At the r2SCAN+U+rVV10 level, C8H16Mn3N6O16 in P-1 shows an elastic tensor component C<sub>11</sub> of 57.7 GPa, an elastic tensor component C<sub>12</sub> of 32.5 GPa, an elastic tensor component C<sub>13</sub> of 27.0 GPa, an elastic tensor component C<sub>22</sub> of 32.8 GPa, an elastic tensor component C<sub>23</sub> of 27.7 GPa and an elastic tensor component C<sub>33</sub> of 104 GPa. At the r²SCAN level, TiGaAl in I41/amd shows an elastic tensor component C<sub>11</sub> of 210 GPa, an elastic tensor component C<sub>12</sub> of 71.2 GPa, an elastic tensor component C<sub>13</sub> of 68.0 GPa, an elastic tensor component C<sub>33</sub> of 219 GPa, an elastic tensor component C<sub>44</sub> of 88.4 GPa and an elastic tensor component C<sub>66</sub> of 97.6 GPa. According to r²SCAN, HoNiGe<sub>3</sub> in Cmmm has an elastic tensor component C<sub>44</sub> of 51.4 GPa, an elastic tensor component C<sub>55</sub> of 60.0 GPa and an elastic tensor component C<sub>66</sub> of 75.4 GPa. At the r²SCAN level, Fe<sub>2</sub>AlGe in P4/mmm shows an elastic tensor component C<sub>11</sub> of 188 GPa, an elastic tensor component C<sub>12</sub> of 68.1 GPa, an elastic tensor component C<sub>13</sub> of 89.8 GPa, an elastic tensor component C<sub>33</sub> of 125 GPa, an elastic tensor component C<sub>44</sub> of 84.6 GPa and an elastic tensor component C<sub>66</sub> of 56.6 GPa. At the r²SCAN level, Ba<sub>4</sub>Ir<sub>2</sub>Ga<sub>3</sub> in C2/m shows an elastic tensor component C<sub>46</sub> of -10.8 GPa. According to r2SCAN+rVV10, C<sub>10</sub>H<sub>4</sub>I<sub>2</sub>O<sub>3</sub> in P-1 has an elastic tensor component C<sub>45</sub> of -1.1 GPa, an elastic tensor component C<sub>46</sub> of -1.3 GPa and an elastic tensor component C<sub>56</sub> of 2.1 GPa. According to r²SCAN, V<sub>4</sub>SiC<sub>2</sub> in Cmcm has an elastic tensor component C<sub>11</sub> of 395 GPa, an elastic tensor component C<sub>12</sub> of 178 GPa, an elastic tensor component C<sub>13</sub> of 164 GPa, an elastic tensor component C<sub>22</sub> of 325 GPa, an elastic tensor component C<sub>23</sub> of 199 GPa and an elastic tensor component C<sub>33</sub> of 380 GPa. At the r²SCAN level, ScZr<sub>2</sub>Pt<sub>9</sub> in P4/mmm shows an elastic tensor component C<sub>11</sub> of 337 GPa, an elastic tensor component C<sub>12</sub> of 181 GPa, an elastic tensor component C<sub>13</sub> of 183 GPa, an elastic tensor component C<sub>33</sub> of 335 GPa, an elastic tensor component C<sub>44</sub> of 131 GPa and an elastic tensor component C<sub>66</sub> of 131 GPa.